Simulation summary

Ti3NbSn2 (Cmmm, no. 65) by r2SCAN => elastic tensor component C44 70.9 GPa, elastic tensor component C55 87.4 GPa, elastic tensor component C66 54.1 GPa
CsErS2 (P6_3/mmc, no. 194) by r²SCAN+rVV10 => elastic tensor component C11 88.6 GPa, elastic tensor component C12 29.5 GPa, elastic tensor component C13 27.4 GPa, elastic tensor component C33 99.1 GPa, elastic tensor component C44 27.8 GPa
TiNb2Ir (Ama2, no. 40) by r2SCAN => elastic tensor component C44 131 GPa, elastic tensor component C55 75.8 GPa, elastic tensor component C66 75.1 GPa
SrPd2InGe (P4/nmm, no. 129) by r2SCAN => elastic tensor component C11 116 GPa, elastic tensor component C12 53.1 GPa, elastic tensor component C13 80.0 GPa, elastic tensor component C33 116 GPa, elastic tensor component C44 33.0 GPa, elastic tensor component C66 22.6 GPa
C13H9BF2N2O (Cc, no. 9) by r²SCAN+rVV10 => elastic tensor component C46 3.4 GPa
AlZr6N4 (Cmcm, no. 63) by r2SCAN => elastic tensor component C11 318 GPa, elastic tensor component C12 125 GPa, elastic tensor component C13 120 GPa, elastic tensor component C22 315 GPa, elastic tensor component C23 128 GPa, elastic tensor component C33 319 GPa
TlBiCr2O8 (P-3, no. 147) by r2SCAN => elastic tensor component C15 -3.8 GPa
CuIn2Te4 (C2/m, no. 12) by r²SCAN+rVV10 => elastic tensor component C44 17.6 GPa, elastic tensor component C55 17.6 GPa, elastic tensor component C66 9.9 GPa, elastic tensor component C15 -14.0 GPa, elastic tensor component C25 -2.6 GPa, elastic tensor component C35 -18.9 GPa